Formula	Symmetry	System	Functional	Result
BaRuRhP2	I-4m2, tetragonal	-	SOGGA	D(E) averaged from about 0.4 eV below to about 0.4 eV above EF 0.406 states/eV per atom
MgTiPtPd	F-43m	neutral Pt vacancy, 32-atom cell, from the pure elements	PET-OMat-S (machine-learned potential)	E_form 2.50 eV